First-principles data

formula, space group, system, functional, remark, result
CrMn2Pd, Fm-3m, on the lattice of CrMn2Ni, GGA-PBEsol, doubtful, magnetization M 1.05 Bohr magnetons per atom
NbTaGa2O8, Cmmm, under 6 GPa pressure, r2SCAN meta-GGA, -, atomic volume 10.6 Å^3/atom